r²SCAN gives a slab cut parallel to the (0001) plane of Mg4PdZn2 intermetallic (ca. 7 Å thick, in the ordered crystal's own setting, outermost Mg sites occupied by Li) a density of states within about 0.2 eV of the Fermi energy of 0.455 states/eV per atom.
DFT-LDA predicts that TiZn2Al5 intermetallic in P-1, #2 has a calculated electronic band gap of 0.0 eV.
vdW-DF2 predicts that a platinum atom occupying an iridium lattice site (Pt_Ir) (site 2 of 2) in MoIr2 intermetallic in Pnma, #62 (1/16 substitution) has a density of states within about 0.4 eV of the Fermi energy of 0.605 states/eV per atom.
GGA-PBEsol predicts that the (110) face of MgW4Ir5 intermetallic in P4/mmm, #123 (7.9 Å thick) has a density of states within about 0.2 eV of the Fermi energy of 0.897 states/eV per atom.
HSE gives the (100) face of BaAg2Sn2 intermetallic in I4/mmm, #139 (4.8 Å thick) a work function φ of 3.6 eV.
BEEF-vdW gives Ca3PdAg2 in P4/mmm a density of states within about 0.4 eV of the Fermi energy of 0.571 states/eV per atom.
HSE predicts that a slab cut parallel to the (110) plane of Mn2CoZn intermetallic (about 8 Å thick, with germanium in place of the outermost zinc) (remark: doubtful) has a work function φ of 4.5 eV.
GGA-PBEsol gives the (110) face of Sr4Mg3Zn2 intermetallic in C2/m, #12 (17.0 Å thick) a density of states within about 0.2 eV of the Fermi energy of 0.907 states/eV per atom.
GGA-PBEsol gives Cd2OSe in Cmc2_1, #36 a ΔE_f of -0.7 eV per atom.
r²SCAN gives a nickel atom occupying an aluminum lattice site (Ni_Al) in RuAl2 intermetallic in I4/mmm, #139 (1/18 substitution) (remark: doubtful) a cell spin magnetic moment of 0.111 μB and a largest atomic spin magnetic moment of 0.103 μB.
HSE predicts that the (010) surface of ZrO2 in C2/m (11.8 Å film) has an average nearest-neighbor distance ⟨d_NN⟩ of 2.015 Å, a z_max − z_min of the slab's atomic positions of 10.54 Å and a shortest interatomic distance of 1.934 Å.
r²SCAN gives a mercury atom occupying a cadmium lattice site (Hg_Cd) (site 3 of 8) in ordered CdS0.25Se0.75 in P3m1, #156 (1/24 substitution) a substitution energy of 1.1 eV.
DFT-LDA gives titanium iridium germanide (Ti3Ir2Ge3) in P-62m, #189 a density of states within about 0.2 eV of the Fermi energy of 0.744 states/eV per atom.
r²SCAN predicts that Sr2Rh4ZnGa3 intermetallic in C222, #21 has a density of states within about 0.4 eV of the Fermi energy of 0.344 states/eV per atom.
r²SCAN gives the (100) face of Sr2Pd2Ga intermetallic in C2/c, #15 (9.8 Å thick) an average nearest-neighbor distance ⟨d_NN⟩ of 2.726 Å, a z_max − z_min of the slab's atomic positions of 8.471 Å and a shortest interatomic distance of 2.513 Å.
GGA-PBEsol gives the (100) face of cesium tin selenide (CsSnSe3) in P-1, #2 (17.7 Å thick) a surface energy per unit area of 0.2 J/m2.
SG4 gives a silicon atom occupying an indium lattice site (Si_In) (8-fold site) in Sr3Mg2In9 intermetallic in C2/m, #12 (1/18 substitution) a substitution energy of 0.7 eV.
DFT-LDA predicts that the (11-20) surface of Pb3SnO6 in R-3 (8.9 Å film) (remark: doubtful: the cells may differ in a second way, such as a distortion that only some of them made, so their differences needn't come from the stated change) has a valence band maximum below the vacuum level of 5.8 eV.
r²SCAN gives the (10-10) face of cobalt aluminum silicide (Co2AlSi2) in P-3m1, #164 (13.5 Å thick) an average nearest-neighbor distance ⟨d_NN⟩ of 2.263 Å, a z_max − z_min of the slab's atomic positions of 12.25 Å and a shortest interatomic distance of 2.243 Å.
r²SCAN+SOC predicts that a neutral titanium monovacancy (V_Ti) (site 2 of 2) in tantalum titanium carbide (Ta2Ti3C5) in R-3m, #166 (cell size N_atoms = 40) has a density of states within about 0.4 eV of the Fermi energy of 0.244 states/eV per atom.
HSE predicts that neutral indium on the lanthanum site (In_La) (10-fold site) in La4Zn2In intermetallic in R-3m, #166 (cell size N_atoms = 28) has a density of states within about 0.4 eV of the Fermi energy of 0.711 states/eV per atom.
r²SCAN+SOC gives NbMo7 intermetallic in P4/mmm, #123 a density of states within about 0.4 eV of the Fermi energy of 0.501 states/eV per atom.
optB88-vdW gives a neutral calcium monovacancy (V_Ca) (8-fold site) in Ca2AsH in Cmcm, #63 (32-site supercell, all Δμ = 0 relative to the elemental phases) (remark: doubtful: it includes the strain energy of another functional's geometry) a formation enthalpy of 4.2 eV.
In experiments on HgS (cinnabar), the bulk modulus is 19.4 GPa (isothermal, powder XRD). rev-vdW-DF2 predicts that mercury sulfide (HgS) in Pnma, #62 has a bulk modulus of 23 GPa.
GGA-PBEsol predicts that a slab cut parallel to the (010) plane of scandium nickel arsenide (Sc2NiAs) (ca. 9 Å thick, in the ordered crystal's own setting, outermost Ni sites occupied by Pt) has a calculated electronic band gap of 0.0 eV.
vdW-DF-cx gives a neutral calcium monovacancy (V_Ca) (7-fold site) in Ca4Cu intermetallic in P-1, #2 (supercell of 30 atoms, under copper-rich conditions) (remark: doubtful: it includes the strain energy of another functional's geometry) a formation enthalpy of 1.8 eV.
N12 predicts that an arsenic atom occupying a sulfur lattice site (As_S) (next to 1 Hg and 3 Zn) in cadmium mercury zinc sulfide (Cd2HgZn3S6) in P3m1, #156 (1/18 substitution) (remark: doubtful: it includes the strain energy of another functional's geometry) has a substitution energy of 2.1 eV.
GGA-PBEsol gives W2MoSiC4 in P3m1, #156 a lowest q = 0 optical phonon frequency ν_opt (minus sign if imaginary) of 36.64 cm^-1.
BEEF-vdW predicts that neutral interstitial oxygen (O_i) in BaNi2Cu3 intermetallic in Cmcm, #63 (24-site supercell, all Δμ = 0 relative to the elemental phases) (remark: doubtful: it includes the strain energy of another functional's geometry) has a formation enthalpy of -2.3 eV.
SOGGA predicts that RhPt2Ni2Al5 in P4/mmm has a density of states within about 0.2 eV of the Fermi energy of 0.376 states/eV per atom.
TASK gives scandium copper silver selenide (Sc3Cu2AgSe6) in P-31m, #162 an effective mass of electrons of 0.51 m0.
r²SCAN predicts that the (010) surface of CoMnS3 in P21/m (11.4 Å film) (remark: doubtful) has a work function φ of 5.4 eV.